First-principles data

With r²SCAN+rVV10, we obtain for LaH₂(110) [Fm3̄m]/UO₃(110) [Pm3̄m] (remark: this method failed a lab check: work of separation) an ideal work of separation (W_sep) of 3.75 J m-2.
Calculations on Cu(111) on ZrO2(110) (polar orthorhombic hafnia structure) with r²SCAN+rVV10 (remark: this method failed a lab check: a work of adhesion's change between two substrates) yield a separation work of 1.31 J m-2, an adhesion work (no more than twice the surface energy of the metal) of 1.31 J m-2 and an equilibrium contact angle of 107 deg. In experiments on Cu on ZrO2, the work of adhesion is 0.65 J/m² (liquid metal).
Calculations on In(101) [I4/mmm]/Mo₂B(001) [I4/mcm] with r²SCAN+rVV10 yield an ideal work of separation (W_sep) of 2.84 J m-2, a minimum interfacial distance of 2.84 Å and a contact potential difference Φ(film) − Φ(substrate) of -0.940 eV.
Calculations on Hf(0001) [P6₃/mmc]/LaMg(100) [Pm3̄m], lattice match 4 with r²SCAN+rVV10 yield an ideal work of separation (W_sep) of 2.35 J m-2, a minimum interfacial distance of 2.99 Å and a contact potential difference Φ(film) − Φ(substrate) of 2.12 eV.
With r²SCAN+rVV10, we obtain for NdHg(111) [Pm3̄m]/GaPO₄(0001) [P3₁21] (remark: this method failed a lab check: work of separation) an ideal work of separation (W_sep) of 2.93 J m-2.
With r²SCAN+rVV10, we obtain for Immm LiC(112) on F-43m CdS(110) an ideal work of separation (W_sep) of 0.917 J m-2, a minimum interfacial distance of 2.28 Å and an interface dipole potential step ΔV of -0.946 eV.
Calculations on In(101) on Ca-ended CaZrO3(010) (orthorhombic perovskite structure) with r²SCAN+rVV10 (remark: this method failed a lab check: a work of adhesion's change between two substrates) yield a separation work of 0.740 J m-2, an adhesion work (no more than twice the surface energy of the metal) of 0.738 J m-2 and an equilibrium contact angle of 64.7 deg.
Calculations on Ni₃P(110) [I4̄]/ZrSi(111) [Cmcm] with r²SCAN+rVV10 yield an ideal work of separation (W_sep) of 2.77 J m-2, a minimum interfacial distance of 2.17 Å and a contact potential difference Φ(film) − Φ(substrate) of 0.693 eV.
With r²SCAN+rVV10, we obtain for Fm-3m YSe(100) on I4/mcm Fe2B(101), fit 2 an ideal work of separation (W_sep) of 2.02 J m-2, a minimum interfacial distance of 2.53 Å and a contact potential difference Φ(film) − Φ(substrate) of -1.52 eV.
Calculations on ThRh₃(110) [Pm3̄m]/LaYO₃(100) [Pnma] with r²SCAN+rVV10 (remark: this method failed a lab check: work of separation) yield an ideal work of separation (W_sep) of 2.25 J m-2.
Calculations on Fm-3m Mg2Ge(110) on Pnma GeS(001) with r²SCAN+rVV10 yield an ideal work of separation (W_sep) of 0.662 J m-2, a minimum interfacial distance of 2.38 Å and an interface dipole potential step ΔV of 0.219 eV.
Calculations on Al(100) [Fm3̄m]/SrGa₄(101) [I4/mmm], lattice match 4 with r²SCAN+rVV10 yield an ideal work of separation (W_sep) of 1.70 J m-2, a minimum interfacial distance of 2.45 Å and a contact potential difference Φ(film) − Φ(substrate) of 0.333 eV.
With r²SCAN+rVV10, we obtain for MgAg(110) [Pm3̄m]/Si₃Ge(112) [P4̄m2] [diamond structure (110)] (remark: this method failed a lab check: work of separation) an ideal work of separation (W_sep) of 2.09 J m-2.
With r²SCAN+rVV10, we obtain for Pnma LaBO3(011) on P63/mmc MoSe2(0001) an ideal work of separation (W_sep) of 0.403 J m-2, a minimum interfacial distance of 3.26 Å and an interface dipole potential step ΔV of -0.216 eV.
Calculations on Al(111) [Fm3̄m]/MoSi₂(101) [I4/mmm], lattice match 3 with r²SCAN+rVV10 yield an ideal work of separation (W_sep) of 2.36 J m-2, a minimum interfacial distance of 2.43 Å and a contact potential difference Φ(film) − Φ(substrate) of -1.08 eV.
With r²SCAN+rVV10, we obtain for Au(111) on baddeleyite-structured HfO₂(001) (remark: this method failed a lab check: a work of adhesion's change between two substrates) a separation work of 0.830 J m-2, an adhesion work (no more than twice the surface energy of the metal) of 0.827 J m-2 and an equilibrium contact angle of 109 deg.
With r²SCAN+rVV10, we obtain for CrB(010) [Cmcm]/Bi(011̄2) [R3̄m] an ideal work of separation (W_sep) of 2.42 J m-2, a minimum interfacial distance of 2.72 Å and a contact potential difference Φ(film) − Φ(substrate) of 0.102 eV.
With r²SCAN+rVV10, we obtain for Fm-3m RbCl(100) on P-3m1 SnS2(0001) an ideal work of separation (W_sep) of 0.214 J m-2, a minimum interfacial distance of 3.55 Å and an interface dipole potential step ΔV of -0.159 eV.
With r²SCAN+rVV10, we obtain for NiAl(111) [Pm3̄m]/HfW₂(111) [Fd3̄m] an ideal work of separation (W_sep) of 4.88 J m-2, a minimum interfacial distance of 2.33 Å and a contact potential difference Φ(film) − Φ(substrate) of -0.693 eV.
Calculations on V₃Si(110) [Pm3̄n]/Ti₃AlC₂(0001) [P6₃/mmc] with r²SCAN+rVV10 yield an ideal work of separation (W_sep) of 4.18 J m-2, a minimum interfacial distance of 2.39 Å and a contact potential difference Φ(film) − Φ(substrate) of 0.0895 eV.
Calculations on R-3m MgB9N(10-11) on I4/mmm RbAgO(110) with r²SCAN+rVV10 yield an ideal work of separation (W_sep) of 1.56 J m-2, a minimum interfacial distance of 1.47 Å and an interface dipole potential step ΔV of 3.97 eV.
Calculations on PrOCl(001) [P4/nmm]/MgSe(100) [Fm3̄m] with r²SCAN+rVV10 yield an ideal work of separation (W_sep) of 0.224 J m-2, a minimum interfacial distance of 3.28 Å and an interface dipole potential step ΔV of -0.121 eV.
Calculations on P63/mmc AuSn(10-11) on I-42m Cu2HgSiTe4(001) with r²SCAN+rVV10 (remark: this method failed a lab check: work of separation) yield an ideal work of separation (W_sep) of 0.781 J m-2.
Calculations on Cu(111) [Fm3̄m]/GeTe(100) [Fm3̄m] with r²SCAN+rVV10 (remark: this method failed a lab check: work of separation) yield an ideal work of separation (W_sep) of 1.59 J m-2.